Simulation summary

formula  case  method  remark  result
AlCl* → Al* + Cl* on Mo(111)  -  optB88-vdW//rev-vdW-DF2  this method puts whole depositions too far uphill  ΔE of reaction with adsorbates at infinite separation -0.36 eV
bond-breaking step that turns adsorbed AlH3Cl into adsorbed AlH2Cl plus hydrogen adatom on Al/Ir-terminated IrAl(110)  -  optB88-vdW//rev-vdW-DF2  this method puts whole depositions too far uphill; a bond is so stretched that an adsorbate may be little more than its pieces  ΔE of reaction with adsorbates at infinite separation -0.52 eV
NH3* + Cl* -> NH2* + HCl* on Ni/Si-terminated NiSi (111)  -  optB88-vdW//rev-vdW-DF2  not checked against measurements  ΔE of reaction with adsorbates at infinite separation 1.36 eV
hydroxylated α-cristobalite SiO2(101) with 4.9 single silanols per nm²  reaction O-SiH(NMe2)2* + O3 → O-SiH(NMe2)(NMeCH2-OOOH)* (oxidant's insertion; following O-H* + SiH(NMe2)3 → O-SiH(NMe2)2* + HNMe2; the grafted Si is bonded to one O of the surface), 1.63 nm² cell  RPBE//r2SCAN+rVV10  not checked against measurements  reaction energy relative to the separated reactants -1.34 eV; best-site reaction energy, separated reactants to product (best of the sites found) -1.53 eV
Si0.5Ge0.5(100)-(2×1), with one H on each dimer atom  etch step (*Si)SiH3 + *Ge-H → *Si + *Ge + SiH4(g) (SiH4 leaving, with a neighbour's H; once the site has reacted with 2 H2), at the Si that starts bonded to H at 1.48, H at 1.48, H at 1.49 and Si at 2.35 Å, whose 2.35 Å bond breaks, 1.22 nm² cell  HSE06-D3(BJ)//r2SCAN+rVV10  r2SCAN+rVV10 missed its lab check on desorption; may include the relief of strain in an etched pit; one random arrangement of the alloy  energy of reaction to form the isolated products 1.64 eV; E_des of the gaseous product 0.36 eV
a-Si3N4 slab terminated by NH2 (4.3 nm⁻²) and NH (4.3 nm⁻²)  reaction N-H* + HfCp2Me2 → N-Hf(C5H5)2Me* + CH4 (HfCp2Me2 = bis(cyclopentadienyl)dimethylhafnium) at a full inhibitor layer of acetic acid (bound by AcOH + NH2* → C2H3O2* + NH3; 4.3 per nm²), 1.16 nm² cell  optB88-vdW//r2SCAN+rVV10  not checked against measurements; its edge-sharing tetrahedra may be unusually reactive; one patch of a glass that a learned potential made; the slab has a lower form  final-state energy with products adsorbed, relative to reactants at infinite separation 0.58 eV; energy of the separated products relative to the separated reactants -0.60 eV
elementary step SiHCl2* + * → SiHCl* + Cl* on NbSi2(10-12) with Si termination  -  rev-vdW-DF2  not checked against measurements  ΔE of reaction with adsorbates at infinite separation -0.68 eV
acac-release step SiH2OC(CH3)(CHC(CH3)(O))* ⟶ acac* + SiH2* at the Ru(0001) surface  acac: acetylacetonate  RPBE//rev-vdW-DF2  not checked against measurements  ΔE of reaction with adsorbates at infinite separation -0.10 eV
OH-terminated a-MoO3 (4.1 OH/nm²) as a model for molybdenum native oxide  reaction O-H* + MoF6 → O-MoF5* + HF, 1.46 nm² cell  optB88-vdW//r2SCAN+rVV10  not checked against measurements; one patch of a glass that a learned potential made  energy of the separated products relative to the separated reactants -0.06 eV
elementary step AlBr2* → AlBr* + Br* on the Al-terminated (110) surface of γ-TiAl  -  RPBE//rev-vdW-DF2  this method puts whole depositions too far uphill  ΔE of reaction with adsorbates at infinite separation 0.18 eV
SiHCl* → SiH* + Cl* on Co(0001)  -  rev-vdW-DF2  not checked against measurements  ΔE of reaction with adsorbates at infinite separation -0.56 eV
amorphous Al2O3 with 7.2×10¹⁴ OH/cm²  reaction GaMe3 → GaMe2* + Me* (GaMe3 = trimethylgallium), 1.11 nm² cell  r2SCAN+rVV10  not checked against measurements; one patch of a glass that a learned potential made; other bonds change too; the slab has a lower form  final-state energy with products adsorbed, relative to reactants at infinite separation -0.67 eV
the reaction CH3CCH2* → CH3CCH* + H* on Al-terminated Al3Ti(110)  -  RPBE//rev-vdW-DF2  not checked against measurements  ΔE of reaction with adsorbates at infinite separation 0.23 eV
amorphous Ta2O5 with 4.7×10¹⁴ OH/cm²  reaction [C4H9S]* + Ru(EtCp)2 → EtCp* + [C4H9S]Ru(EtCp) (Ru(EtCp)2 = bis(ethylcyclopentadienyl)ruthenium) at a full inhibitor layer of butanethiol (bound by BuSH + OH* → C4H9S* + H2O; 3.1 per nm²), 1.27 nm² cell  optB88-vdW//r2SCAN+rVV10  not checked against measurements; one patch of a glass that a learned potential made; the separated products may be too high; the slab has a lower form  energy of the separated products relative to the separated reactants 1.57 eV
the reaction N(CH3)3* → CH3N(CH2)CH3* + H* on Rh(111)  -  optB88-vdW//rev-vdW-DF2  not checked against measurements  ΔE of reaction with adsorbates at infinite separation -0.07 eV
amorphous HfO2 with 6.7×10¹⁴ OH/cm²  reaction HfCl4 → HfCl3* + Cl* at a full inhibitor layer of trimethoxy(propyl)silane (bound by Si(nPr)(OMe)3 + H* → SiC5H13O2* + CH4O; 2.5 per nm²), 1.19 nm² cell  r2SCAN+rVV10  not checked against measurements; in the adsorbed product the ligand only bridges to the surface; one patch of a glass that a learned potential made  final-state energy with products adsorbed, relative to reactants at infinite separation -1.38 eV
PO* dissociation to O* and P* on the Al-terminated Al3Ta(110) surface  -  r2SCAN+rVV10//rev-vdW-DF2  not checked against measurements  ΔE of reaction with adsorbates at infinite separation -1.56 eV
elementary step CH3C(C)CH* → CH3CC* + CH* on CoAl(110) with mixed Al/Co termination  -  rev-vdW-DF2  not checked against measurements  ΔE of reaction with adsorbates at infinite separation -0.43 eV
CH3C(CH2)(CH3)N* → CH3C(CH2)CH3* + N* on W(110)  -  r2SCAN+rVV10//rev-vdW-DF2  not checked against measurements  ΔE of reaction with adsorbates at infinite separation -0.59 eV
the reaction TaNI2* + H* → TaNI* + HI* on N-terminated ε-TaN(10-11)  -  r2SCAN+rVV10//rev-vdW-DF2  this method puts whole depositions too far uphill  ΔE of reaction with adsorbates at infinite separation 2.60 eV
hydroxylated monoclinic ZrO2(-111), with 2.3 terminal OH, 2.3 bridging OH and 2.3 H2O per nm²  etch step *Zr + *OH + HBr(g) → *Zr-Br + H2O(g) (HBr turning OH into H2O), 1.33 nm² cell  HSE06-D3(BJ)//r2SCAN+rVV10  not checked against measurements  energy of the separated products relative to the separated reactants -0.73 eV; energy of reaction from infinitely separated reactants to surface-bound products prior to desorption -1.82 eV; E_des of the gaseous product 1.09 eV
reaction Hf(N(CH3)2)2* → Hf(CH3NCH2)(N(CH3)2)* + H* on Hf/N-terminated HfN(100)  -  rev-vdW-DF2  this method puts whole depositions too far uphill; the program warned about an electronic state  ΔE of reaction with adsorbates at infinite separation 0.07 eV
the reaction Al(N(CH3)2)2(Me-amd)* → Al(N(CH3)2)2* + Me-amd* on Al-terminated θ-CuAl2(001)  Me-amd: N,N'-dimethylacetamidinate  optB88-vdW//rev-vdW-DF2  this method puts whole depositions too far uphill  ΔE of reaction with adsorbates at infinite separation -0.32 eV
elementary step AlH2(CH3)* → AlH2* + CH3* on NiAl(110) with mixed Al/Ni termination  -  optB88-vdW//rev-vdW-DF2  this method puts whole depositions too far uphill  ΔE of reaction with adsorbates at infinite separation 0.81 eV